Task: estimate the DFT (r2SCAN) result for intermetallic Mg₆Rh₅Au (Cmmm).
Answer: nearest-neighbour bond length d(Mg–Rh) 2.65 angstrom and nearest-neighbour bond length d(Mg–Au) 2.73 angstrom

Task: estimate the DFT (r2SCAN) result for Ni14GaP (P4/mmm).
Answer: heat of formation -0.11 eV per atom